Computed values

According to r²SCAN, ordered Na₀.₆₂₅Li₀.₃₇₅NbO₃ [R3] has a largest longitudinal piezoelectric stress coefficient of 5.46 C/m², a largest longitudinal piezoelectric strain coefficient of 76.2 pC/N, a largest longitudinal piezoelectric voltage coefficient of 95.2 mV m/N, a largest piezoelectric shear coefficient of 154.5 pC/N, a hydrostatic piezoelectric coefficient of 12.7 pC/N and a largest coupling of a longitudinal thickness vibration of 38.1 %. According to PBEsol, Rb2KTbF6 [R3] has a largest longitudinal piezoelectric stress coefficient of 0.83 C/m², a largest longitudinal piezoelectric strain coefficient of 50.6 pC/N, a largest longitudinal piezoelectric voltage coefficient of 346.5 mV m/N, a largest piezoelectric shear coefficient of 47.0 pC/N, a hydrostatic piezoelectric coefficient of 26.9 pC/N and a largest coupling of a longitudinal thickness vibration of 20.1 %. According to r²SCAN, GaAsO₄ [I4̄] has a largest longitudinal piezoelectric stress coefficient of 0.24 C/m², a largest longitudinal piezoelectric strain coefficient of 7.2 pC/N, a largest longitudinal piezoelectric voltage coefficient of 155.4 mV m/N, a largest piezoelectric shear coefficient of 26.8 pC/N, a hydrostatic piezoelectric coefficient of 0.0 pC/N and a largest coupling of a longitudinal thickness vibration of 2.5 %. According to PBEsol, LiMgPS₄ [I4̄] has a largest longitudinal piezoelectric stress coefficient of 0.19 C/m², a largest longitudinal piezoelectric strain coefficient of 10.0 pC/N, a largest longitudinal piezoelectric voltage coefficient of 145.0 mV m/N, a largest piezoelectric shear coefficient of 44.6 pC/N, a hydrostatic piezoelectric coefficient of 0.0 pC/N and a largest coupling of a longitudinal thickness vibration of 1.3 %. According to r²SCAN, GaPO4 [C2221] has a largest longitudinal piezoelectric stress coefficient of 0.27 C/m², a largest longitudinal piezoelectric strain coefficient of 3.4 pC/N, a largest longitudinal piezoelectric voltage coefficient of 78.2 mV m/N, a largest piezoelectric shear coefficient of 7.3 pC/N, a hydrostatic piezoelectric coefficient of 0.0 pC/N and a largest coupling of a longitudinal thickness vibration of 2.8 %. At the PBEsol level, Na₂HPO₄ [Pmn2₁] shows a largest longitudinal piezoelectric stress coefficient of 0.88 C/m², a largest longitudinal piezoelectric strain coefficient of 10.3 pC/N, a largest longitudinal piezoelectric voltage coefficient of 167.9 mV m/N, a largest piezoelectric shear coefficient of 12.1 pC/N, a hydrostatic piezoelectric coefficient of 3.2 pC/N and a largest coupling of a longitudinal thickness vibration of 12.9 %. According to PBEsol, YMoSbO6 [Pca21] has a largest longitudinal piezoelectric stress coefficient of 1.17 C/m², a largest longitudinal piezoelectric strain coefficient of 14.3 pC/N, a largest longitudinal piezoelectric voltage coefficient of 56.2 mV m/N, a largest piezoelectric shear coefficient of 25.3 pC/N, a hydrostatic piezoelectric coefficient of 8.4 pC/N and a largest coupling of a longitudinal thickness vibration of 4.8 %. According to PBEsol, Li₂WO₄·H₂O [P2₁] has a largest longitudinal piezoelectric stress coefficient of 0.61 C/m², a largest longitudinal piezoelectric strain coefficient of 20.8 pC/N, a largest longitudinal piezoelectric voltage coefficient of 331.2 mV m/N, a largest piezoelectric shear coefficient of 24.6 pC/N, a largest coupling of a longitudinal thickness vibration of 18.1 % and a least principal strain coefficient in a field along the polar axis of -10.1 pC/N. At the r²SCAN level, Cs₄Pb₃F₁₀ [Pc] shows a largest longitudinal piezoelectric stress coefficient of 0.62 C/m², a largest longitudinal piezoelectric strain coefficient of 36.1 pC/N, a largest longitudinal piezoelectric voltage coefficient of 246.9 mV m/N, a largest piezoelectric shear coefficient of 76.5 pC/N, a hydrostatic piezoelectric coefficient of 4.5 pC/N and a largest coupling of a longitudinal thickness vibration of 7.4 %. According to PBEsol, Be(OH)F [Cc] has a largest longitudinal piezoelectric stress coefficient of 0.70 C/m², a largest longitudinal piezoelectric strain coefficient of 18.7 pC/N, a largest longitudinal piezoelectric voltage coefficient of 412.3 mV m/N, a largest piezoelectric shear coefficient of 33.4 pC/N, a hydrostatic piezoelectric coefficient of 22.8 pC/N and a largest coupling of a longitudinal thickness vibration of 17.1 %. According to PBEsol, BaSmO(BO₃) [P6̄m2] has a largest longitudinal piezoelectric stress coefficient of 2.30 C/m², a largest longitudinal piezoelectric strain coefficient of 26.5 pC/N, a largest longitudinal piezoelectric voltage coefficient of 58.7 mV m/N, a largest piezoelectric shear coefficient of 53.0 pC/N, a hydrostatic piezoelectric coefficient of 0.0 pC/N and a largest coupling of a longitudinal thickness vibration of 8.9 %. At the r²SCAN level, Ba(OH)Br [P6₃mc] shows a largest longitudinal piezoelectric stress coefficient of 0.23 C/m², a hydrostatic piezoelectric coefficient of 1.0 pC/N, a largest coupling of a longitudinal thickness vibration of 2.4 %, a least principal strain coefficient in a field along the polar axis of -2.0 pC/N and a largest transverse coefficient e31,f of a clamped film of 0.35 C/m². According to r2SCAN+rVV10, BaGeP₂Se₆ [P2₁] has a largest longitudinal piezoelectric stress coefficient of 0.21 C/m², a largest longitudinal piezoelectric strain coefficient of 6.6 pC/N, a largest longitudinal piezoelectric voltage coefficient of 69.4 mV m/N, a largest piezoelectric shear coefficient of 12.4 pC/N, a hydrostatic piezoelectric coefficient of 6.4 pC/N and a largest coupling of a longitudinal thickness vibration of 1.3 %. According to PBEsol, NaSCN [Pca21] has a largest longitudinal piezoelectric stress coefficient of 0.11 C/m², a largest longitudinal piezoelectric strain coefficient of 5.1 pC/N, a largest longitudinal piezoelectric voltage coefficient of 103.3 mV m/N, a largest piezoelectric shear coefficient of 13.2 pC/N, a hydrostatic piezoelectric coefficient of 2.3 pC/N and a largest coupling of a longitudinal thickness vibration of 0.8 %. At the PBEsol level, BaGaO(BO₃) [P3] shows a largest longitudinal piezoelectric stress coefficient of 1.65 C/m², a largest longitudinal piezoelectric strain coefficient of 72.4 pC/N, a largest longitudinal piezoelectric voltage coefficient of 370.2 mV m/N, a largest piezoelectric shear coefficient of 65.9 pC/N, a hydrostatic piezoelectric coefficient of 50.0 pC/N and a largest coupling of a longitudinal thickness vibration of 48.2 %. According to PBEsol, (H3O)MgF3 [R3] has a largest longitudinal piezoelectric stress coefficient of 0.23 C/m², a largest longitudinal piezoelectric strain coefficient of 2.5 pC/N, a largest longitudinal piezoelectric voltage coefficient of 32.9 mV m/N, a largest piezoelectric shear coefficient of 6.6 pC/N, a hydrostatic piezoelectric coefficient of 1.7 pC/N and a largest coupling of a longitudinal thickness vibration of 0.7 %.